Q: What does rev-vdW-DF2 give for SiH(NMe2)3 adsorbed on bare Ir(111) (coverage 0.98 per nm², intact) (remark: at best metastable, as a reacted form is lower in r2SCAN+rVV10)?
A: The d_min(H_ads-Ir_surf) is 1.72 Å.